Computed values

## rock-salt CaS
DFT (PBEsol) results
static dielectric constant: 12
experiment: static permittivity 9.3

## monoclinic K2 Mo3 O10 in C2/c
RPBE results
remark: it relaxed far from the starting structure
static dielectric constant: 12
experiment: static permittivity 5.6 (ceramic, microwave, sintered at 520 C)

## baghdadite (Ca₃ZrSi₂O₉)
HSE06+D3 results
static dielectric constant: 11
experiment: static permittivity 10.6 (cuspidine, ceramic, microwave frequency)

## rutile MgF2 in P42/mnm
HSE06 hybrid DFT results
static dielectric constant: 5
experiment: static permittivity 5.5